Simulation summary

* reaction ScCp3* → Sc(cyclo[CCHCHCHCH])Cp2* + H* on Al/Sc-terminated Al3Sc(111) precovered with 3.4 C2H5 per nm², cell cross-section 2.03 nm^2: optB88-vdW//rev-vdW-DF2 (remark: the same calculation in rev-vdW-DF2 missed its lab check on clean surfaces' barriers; the layer rearranges into a higher form than its reference, and a lower one may exist; the surface itself rearranges) reaction barrier measured from the adsorbed reactant 1.02 eV
* reaction Ni(dmap)* → Ni(CH3N(CH3)CH2C(CH3)O)* + H* on Al-terminated Ni2Al3(10-11), dmap: 1-dimethylamino-2-propoxide: r2SCAN+rVV10//rev-vdW-DF2 (remark: the same calculation in rev-vdW-DF2 missed its lab check) reaction barrier measured from the adsorbed reactant 1.49 eV
* dissociation of adsorbed Si2H6 into adsorbed SiH3SiH2 and H on Cl-precovered Rh(211) (5.6 Cl atoms per nm²), cell cross-section 1.07 nm^2: rev-vdW-DF2 (remark: this method missed its lab check on clean surfaces' barriers; an adsorbed state may be short-lived; only a state on top of the layer, and a chemisorbed one may have been missed; it may split as it lands; the saddle has no imaginary mode on a rigid slab; the saddle is mainly another motion than the bond's breaking) reaction barrier measured from the adsorbed reactant 0.09 eV
* reaction Ti(N(CH3)2)2Cl2* → Ti(N(CH3)2)2Cl* + Cl* on Si-terminated C54-TiSi2(111) precovered with 17.6 Ti per nm², cell cross-section 1.36 nm^2: rev-vdW-DF2 (remark: this method missed its lab check on clean surfaces' barriers; the program warned about an electronic state; an adsorbed state may be short-lived; it may split as it lands) reaction barrier measured from the adsorbed reactant 0.22 eV
* SiH3N(C(CH3)(NCH(CH3)2))(CH(CH3)2)* decomposition to SiH3* and iPr-amd* on NiSi(111) with Ni/Si termination, iPr-amd: N,N'-diisopropylacetamidinate: rev-vdW-DF2 (remark: this method missed its lab check; a lower, chelated state may have been missed) reaction barrier measured from the adsorbed reactant 0.75 eV
* N(CH3)2* dissociation to CH3NCH2* + H* over O-precovered (13.7 nm⁻²), Al-terminated θ-CuAl2(001), cell cross-section 1.46 nm^2: r2SCAN+rVV10//rev-vdW-DF2 (remark: the same calculation in rev-vdW-DF2 missed its lab check on clean surfaces' barriers; the surface itself rearranges; the layer rearranges into a lower form than its reference; the layer has a lower arrangement that the search missed; the barrier may be too high, as the path starts above the reactants' lowest state; counts from the reactant's rearranged layer; the top may be too high, as its layer is in a higher form than the reactant's; may include a further rebuilding of the surface) reaction barrier measured from the adsorbed reactant 2.03 eV
* SiH3Cl(ads) → SiH2Cl(ads) + H(ads) on Si-terminated tetragonal MoSi2(112), C6H6-precovered at 1.8 nm⁻², cell cross-section 1.65 nm^2: optB88-vdW//rev-vdW-DF2 (remark: the same calculation in rev-vdW-DF2 missed its lab check on clean surfaces' barriers; DFT didn't follow the whole path) reaction barrier measured from the adsorbed reactant 0.43 eV, energy of the activated complex relative to the reactant in the gas phase -0.10 eV
* dissociation of adsorbed Mo((CH3)3CN)2(N(CH3)2)2 into Mo((CH3)3CN)(N(CH3)2)2 and (CH3)3CN, both adsorbed, on molybdenum (321) precovered by 5.4 Si atoms per square nanometre, cell cross-section 1.67 nm^2: r2SCAN+rVV10//rev-vdW-DF2 (remark: the same calculation in rev-vdW-DF2 missed its lab check on clean surfaces' barriers) reaction barrier measured from the adsorbed reactant 0.88 eV, energy of the activated complex relative to the reactant in the gas phase -2.47 eV
* reaction Ir(cod)(Cp)* → Ir(cyclo[CCH2CH2CHCHCH2CH2CH])(Cp)* + H* on Ir(111) precovered with 7.4 O per nm², 1.61 nm² cell, cod: 1,5-cyclooctadiene: r2SCAN+rVV10//rev-vdW-DF2 (remark: the same calculation in rev-vdW-DF2 missed its lab check on clean surfaces' barriers; the barrier may be too high, as the path starts above the reactants' lowest state) reaction barrier measured from the adsorbed reactant 1.37 eV, E_TS(covered) − E_TS(clean), both relative to the gas phase 0.89 eV
* the reaction AlH(CH3)2* → Al(CH3)2* + H* on Al/Rh-terminated RhAl(110) precovered with 15.8 Al per nm², 1.01 nm² cell: RPBE//rev-vdW-DF2 (remark: the surface itself rearranges) reaction barrier measured from the adsorbed reactant 0.31 eV, reverse activation barrier from the separately adsorbed products 0.11 eV, energy of the activated complex relative to the reactant in the gas phase -0.53 eV
* reaction SiN(CH2CH(CH3)(O))(CH3)2* → dmap* + Si* on Ni(111), dmap: 1-dimethylamino-2-propoxide: RPBE//rev-vdW-DF2 reaction barrier measured from the adsorbed reactant 0.18 eV
* CH3N* → CH2N* + H* on the Sc/Si-terminated ScSi(010) surface (lattice constants c < a < b): r2SCAN+rVV10//rev-vdW-DF2 (remark: the same calculation in rev-vdW-DF2 missed its lab check) reaction barrier measured from the adsorbed reactant 0.77 eV
* elementary step Al(CH3CH(CH2)CH3)2Cl(ads) → Al(CH3CH(CH2)CH3)2(ads) + Cl(ads) on ZrAl3(110) (D0₂₃ structure, Al termination): rev-vdW-DF2 (remark: this method missed its lab check) reaction barrier measured from the adsorbed reactant 0.12 eV, energy of the activated complex relative to the reactant in the gas phase -1.53 eV
* reaction Ru(chd)(CO)3* → Ru(chd)(CO)2* + CO* on Al-terminated RuAl(100) precovered with 1.2 chd per nm², 1.61 nm² cell, chd: 1,3-cyclohexadiene: optB88-vdW//rev-vdW-DF2 (remark: the same calculation in rev-vdW-DF2 missed its lab check on clean surfaces' barriers; the saddle has no imaginary mode on a rigid slab; DFT didn't follow the whole path) reaction barrier measured from the adsorbed reactant 1.01 eV
* the reaction TiCpCl3* → TiCl3* + (Cp)* on Al-terminated γ-TiAl(110) precovered with 6.6 H per nm², 1.37 nm² cell: rev-vdW-DF2 (remark: this method missed its lab check on clean surfaces' barriers; the layer rearranges into a lower form than its reference; counts from the reactant's rearranged layer; the top may be too high, as its layer is in a higher form than the reactant's; DFT didn't follow the whole path) reaction barrier measured from the adsorbed reactant 0.98 eV
* the reaction SiBrN(CH3)2* → N(CH3)2* + SiBr* on Si-terminated HfSi(210) (axes b < c < a): optB88-vdW//rev-vdW-DF2 (remark: the same calculation in rev-vdW-DF2 missed its lab check) reaction barrier measured from the adsorbed reactant 0.82 eV
* elementary step CH3CH(CH3)OH* → CH3CH(CH2)OH* + H* on the Ru(0001) surface precovered by 1.9 chd nm⁻², 1.59 nm² cell, chd: 1,3-cyclohexadiene: optB88-vdW//rev-vdW-DF2 (remark: the same calculation in rev-vdW-DF2 missed its lab check on clean surfaces' barriers) reaction barrier measured from the adsorbed reactant 0.89 eV
* reaction Ni(Cp)* → Ni(cyclo[CCHCHCHCH])* + H* on Si-terminated NiSi2(111) precovered with 15.6 Ni per nm², cell cross-section 1.15 nm^2: optB88-vdW//rev-vdW-DF2 (remark: the same calculation in rev-vdW-DF2 missed its lab check on clean surfaces' barriers) reaction barrier measured from the adsorbed reactant 1.04 eV, reverse activation barrier from the separately adsorbed products 0.17 eV
* CH3CHNCH3* → CH3CNCH3* + H* on η2-CuAl(001) (Al/Cu-terminated, axis convention b < c < a): optB88-vdW//rev-vdW-DF2 (remark: the same calculation in rev-vdW-DF2 missed its lab check) reaction barrier measured from the adsorbed reactant 0.51 eV, energy of the activated complex relative to the reactant in the gas phase -1.46 eV
* CH3CH2C* → CH3CHC* + H* on the Si-terminated Mo5Si3(110) surface: r2SCAN+rVV10//rev-vdW-DF2 (remark: the same calculation in rev-vdW-DF2 missed its lab check) reaction barrier measured from the adsorbed reactant 0.43 eV
* reaction Al(C2H5)(dmap)* → Al(C2H5)* + dmap* on Al-terminated NiAl(100), dmap: 1-dimethylamino-2-propoxide: optB88-vdW//rev-vdW-DF2 (remark: the same calculation in rev-vdW-DF2 missed its lab check) reaction barrier measured from the adsorbed reactant 0.40 eV
* the reaction Zr(CH3O)(MeCp)2(CH3)* → Zr(CH3O)(MeCp)2(CH2)* + H* on Si-terminated ZrSi2(021) (axes c < a < b): rev-vdW-DF2 (remark: this method missed its lab check) reaction barrier measured from the adsorbed reactant 0.75 eV, energy of the activated complex relative to the reactant in the gas phase -0.67 eV
* the reaction NbBr5* → NbBr4* + Br* on Si-terminated NbSi2(10-12) precovered with 9.8 H per nm², 1.53 nm² cell: optB88-vdW//rev-vdW-DF2 (remark: the same calculation in rev-vdW-DF2 missed its lab check on clean surfaces' barriers; the surface itself rearranges; the layer rearranges into a higher form than its reference, and a lower one may exist; it may split as it lands) reaction barrier measured from the adsorbed reactant 0.12 eV
* the reaction SiH3CH3* → SiH2CH3* + H* on Si-terminated CoSi2(111) precovered with 2.7 Me-amd per nm², 1.49 nm² cell, Me-amd: N,N'-dimethylacetamidinate: rev-vdW-DF2 (remark: this method missed its lab check on clean surfaces' barriers; the layer rearranges into a lower form than its reference; the layer has a lower arrangement that the search missed; counts from the reactant's rearranged layer; the top may be too high, as its layer is in a higher form than the reactant's) reaction barrier measured from the adsorbed reactant 0.90 eV